| Compound | Space group | Method | Result |
|---|---|---|---|
| NaSrCo2F7 | Imma | PBE+U | lattice constant a 7.474 Å; lattice constant b 7.703 Å; lattice constant c 10.61 Å |
| Ag3Cu3Sn2 | Pmm2 | PET-OMat-S (machine-learned potential) | lowest optical phonon at the zone centre (negative if imaginary) 20.52 cm⁻¹ |